Computed values

NaCl-type indium(II) telluride / r2SCAN+rVV10 / ħω_p 6.77 eV / r.m.s. Fermi speed 11.1 ×10⁵ m/s / bulk resistivity × electron mean free path 12.0 ×10⁻¹⁶ Ω m²
rhombohedral Y3Ir8Cu (space group R3m) / r²SCAN / ħω_p 3.11 eV / r.m.s. Fermi speed 2.78 ×10⁵ m/s / bulk resistivity × electron mean free path 15.1 ×10⁻¹⁶ Ω m² / minimum unscreened plasma frequency 2.89 eV / plasma frequency along the direction where it is highest 3.21 eV / figure of merit ρλ along the optimal transport axis 14.3 ×10⁻¹⁶ Ω m²
tetragonal MgFeRh2C (space group P4/mmm) / r²SCAN / ħω_p 2.45 eV / r.m.s. Fermi speed 1.78 ×10⁵ m/s / bulk resistivity × electron mean free path 17.5 ×10⁻¹⁶ Ω m² / minimum unscreened plasma frequency 2.10 eV / plasma frequency along the direction where it is highest 3.02 eV / figure of merit ρλ along the optimal transport axis 11.1 ×10⁻¹⁶ Ω m²
orthorhombic TiTaCo (space group Fddd) / r²SCAN / ħω_p 2.38 eV / r.m.s. Fermi speed 1.87 ×10⁵ m/s / bulk resistivity × electron mean free path 17.7 ×10⁻¹⁶ Ω m² / minimum unscreened plasma frequency 2.31 eV / plasma frequency along the direction where it is highest 2.51 eV / figure of merit ρλ along the optimal transport axis 15.6 ×10⁻¹⁶ Ω m²